r2SCAN+D4 predicts that cubic ordered K0.75Na1.25S (P-43m) (remark: doubtful: it includes the strain energy of another functional's geometry) has an excess enthalpy over a mechanical mixture of Fm-3m Na2S and Fm-3m K2S of 61.31 meV atom⁻¹. r2SCAN+D4 predicts that cubic ordered K1.25Na0.75S (P-43m) (remark: doubtful: it includes the strain energy of another functional's geometry) has an excess enthalpy over a mechanical mixture of Fm-3m Na2S and Fm-3m K2S of 58.26 meV atom⁻¹.